{"formula": "bare wurtzite ZnO(10-10)", "case": "ordered monolayer of the carboxylic acid C7HF5O2 (R-COOH → RCOO* + H*, R = pentafluorophenyl, H* on a surface anion), 3.98 molecules per nm², 2 per cell", "xc": "BEEF-vdW on rev-vdW-DF2 geometries", "remark": "this kind of calculation missed its lab check; such changes were mostly too negative", "work function change upon coating (vacuum level shift, no band bending) [eV]": 0.91}
{"formula": "bare W(110) slab", "case": "C atom (bonded to H and 2 C, and to 2 W of the surface) of intact adsorbed RuCp2, coverage 0.88 per nm²", "xc": "RPBE ΔSCF on r²SCAN+rVV10 geometries", "remark": "its lab check passed, but had no case like this; partly dissociated, with a bond stretched by over 18%", "C 1s core-level binding energy (CLBE, Fermi-level reference, aligned to one measured peak) [eV]": 284.46}
{"formula": "MoPt2-type WPt2", "xc": "r²SCAN with spin–orbit coupling + Boltzmann transport", "remark": "the same calculation in r2SCAN missed its lab check", "phonon-limited electrical resistivity along a at 673 K [μΩ·cm]": 23.0, "electron-phonon resistivity at 673 K along [010] [μΩ·cm]": 49.5, "phonon-limited electrical resistivity along c at 673 K [μΩ·cm]": 113, "ρ_ph,avg at 673 K (average over directions) [μΩ·cm]": 41.4}
{"formula": "amorphous phase of In-Ga-Zn-O with 1:1:4 cation stoichiometry", "case": "Zn atom (bonded to 4 O; 3.41 Å from the defect) at an O vacancy holding one H (charge -1; as H on metal; the missing O was bonded to 2 Ga and 2 Zn; nearest metals Zn at 1.3 Å, Ga at 1.9 Å, Ga at 2.4 Å, Zn at 2.5 Å and Zn at 2.9 Å)", "xc": "DFT-r2SCAN", "remark": "such values missed their lab check; a learned potential made the glass; metals trap two of the electrons, and in HSE06 such forms are almost never as stable as charge +1", "C_Q (e²qQ/h) of ⁶⁷Zn [MHz]": -9.2, "quadrupolar asymmetry": 0.58}
{"formula": "ZrSiO4", "sg": "I4_1/amd", "case": "(H_i–V_O) defect complex, charge -2, spin 1/2, about C1 symmetry, nucleus: H with 2 Zr at 1.87 to 2.02 Å, 1 Si at 2.01 Å and 1 O at 2.12 Å, part of the defect, 1.87 Å from the atom with the most spin", "xc": "DFT-HSE06", "¹H HFC A_xx (principal value of smallest magnitude) [MHz]": -4.62, "¹H hyperfine parameter A_2 (principal values ordered by magnitude) [MHz]": -9.11, "¹H HFC A_zz (principal value of largest magnitude) [MHz]": -25.1}
{"formula": "CoH(PF3)4* → Co(PF3)4* + H* on Si-terminated CoSi2(111) with 6.1 Si/nm² preadsorbed", "case": "1.49 nm² cell", "xc": "r²SCAN+rVV10//rev-vdW-DF2", "remark": "the same calculation in rev-vdW-DF2 missed its lab check on clean surfaces' barriers; the barrier may be too low, as DFT didn't follow the whole path; the clean surface's cell may differ in width", "ΔE_TS relative to the clean surface (gas-phase reference for both) [eV]": -0.56}
{"formula": "wurtzite AlN", "sg": "P6_3mc", "case": "(Li_Al–Li_Al) defect complex, charge -1, spin 1/2, about C1 symmetry, nucleus: Al with 4 N at 1.86 to 1.95 Å, 1.95 Å from the atom with the most spin", "xc": "DD-PBE0 on HSE06 geometries", "remark": "the ground state is unsure; the isotropic part lacks core polarization", "²⁷Al isotropic hyperfine coupling constant [MHz]": -8.41, "²⁷Al dipolar hyperfine coupling b (A_∥ = a_iso + 2b) [MHz]": 1.73}
{"formula": "TiSi2", "sg": "Cmcm", "case": "cadmium impurity atoms dissolved, rich limits set by the pure elements or spontaneous vacancies, ignoring other compounds", "xc": "PBEsol on r²SCAN geometries", "remark": "the same calculation in r2SCAN missed its lab check", "activation energy for Si-vacancy-mediated diffusion at equilibrium under Ti-rich conditions, referenced to the most stable site [eV]": 0.77, "equilibrium activation energy for diffusion by the Si vacancy mechanism, relative to its most stable site (Si-rich limit) [eV]": 1.78}
{"formula": "BHF(a) → BH(a) + F(a) on the Ir(100) facet", "xc": "harmonic transition-state theory on rev-vdW-DF2", "remark": "this method missed its lab check on barriers", "log10 of the forward rate constant in s⁻¹ at 200 °C": 4.2, "log10 of the forward rate constant in s⁻¹ at 300 °C": 5.5, "log10 of the forward rate constant in s⁻¹ at 400 °C": 6.5, "log10 of the reverse reaction rate per site in s⁻¹ at unit coverages and 300 °C": 5.9}
{"formula": "Pt(CH2CHCH2)2 adsorbate on the Si-terminated (011) surface of PtSi (axis setting b < a < c) precovered with 17.7 Pt atoms per nm²", "case": "1.58 nm² cell", "xc": "rev-vdW-DF2", "remark": "this method missed its lab check on clean surfaces; the surface itself rearranges; it binds differently on the clean surface", "ΔΔE_ads vs. clean surface (positive = weaker binding) [eV]": 0.53}
{"formula": "gallium vacancy in the vicinity of the interface between a pseudomorphic Al0.25Ga0.75N layer and GaN(0001)", "case": "4.2 Å into the Al0.25Ga0.75N from interface 1, the Ga face, (0001), of GaN against Al0.25Ga0.75N, at a site bonded to 4 N", "xc": "HISS", "remark": "one site in one model; the defect moves or rebonds away from this site; not converged with the cell's size; the same calculation in HSE06 missed its lab check", "U_eff (q = +3) [eV]": 0.88}
{"formula": "the aqueous cleavage of the Al-N bond of Al(OH)2(H2O)-NHAl(OH)2(H2O) (a cluster model of AlN) by NH3", "case": "3 further explicit waters, etchant at 1 mol/L, a path on which the metal first binds the new group", "xc": "r²SCAN-D4/SMD//B3LYP-D4", "remark": "this method missed its lab check; includes the metal's uptake of water; the metal may hold too few waters; forms with a further bridge, which can be much lower, were left out", "ΔG of the intermediate vs. separated reactants (bond intact, new ligand other than H2O on the metal, 25 °C) [kJ/mol]": -19.6, "ΔG(isolated reactants → transition state 2) for cleavage of the Al–N bond at 25 °C [kJ/mol]": 31.2, "ΔG_PC relative to isolated reactants (T = 25 °C) [kJ/mol]": -64.0}
{"formula": "RhCl(CO)2* → Rh(CO)2* + Cl* on Rh(111) already carrying 15.9 × 10¹⁴ Zn adatoms/cm²", "case": "1.01 nm² cell", "xc": "rev-vdW-DF2", "remark": "this method missed its lab check on clean surfaces' barriers; it may split as it lands", "E_a from the adsorbed reactant [eV]": 0.06}
{"formula": "orthorhombic (Pca2_1) ZrO2(001) ferroelectric capacitor with Mo(110) electrodes at zero bias", "case": "10 cation planes thick, bcc Mo strained to fit the film, abrupt single-domain model, polarization counted from cubic fluorite, planes counted from the interface that the polarization points away from", "xc": "r²SCAN+rVV10", "remark": "not checked against measurements", "layer-resolved out-of-plane cation–anion polar shift (cation layer 2) [Å]": 0.27, "layer-resolved out-of-plane cation–anion polar shift (cation layer 3) [Å]": 0.28, "layer-resolved out-of-plane cation–anion polar shift (cation layer 4) [Å]": 0.29, "layer-resolved out-of-plane cation–anion polar shift (cation layer 5) [Å]": 0.29, "layer-resolved out-of-plane cation–anion polar shift (cation layer 6) [Å]": 0.29, "layer-resolved out-of-plane cation–anion polar shift (cation layer 7) [Å]": 0.29}
{"formula": "dissociation of adsorbed IrCl(CO)3 into adsorbed Ir(CO)3 and Cl on Al/Ir-terminated IrAl(110) at a preadsorbed Ir coverage of 15.6 nm⁻²", "case": "1.02 nm² cell", "xc": "RPBE//rev-vdW-DF2", "remark": "it may split as it lands", "E_a from the adsorbed reactant [eV]": 0.12}
{"formula": "fluorinated anatase TiO2(101) surface bearing 10.3 F per nm²", "case": "ligand transfer F* + AlCl(CH3)2 → CH3* + AlFCl(CH3), which hands CH3 to a top Ti atom (originally bonded to 4 O and 2 F), 1.16 nm² cell", "xc": "rev-vdW-DF2//r²SCAN+rVV10", "remark": "not checked against measurements", "net reaction energy including product desorption, relative to the separated reactants [eV]": 0.02, "reaction energy from the separated reactants to the adsorbed products, before desorption [eV]": -0.49, "product desorption energy [eV]": 0.52}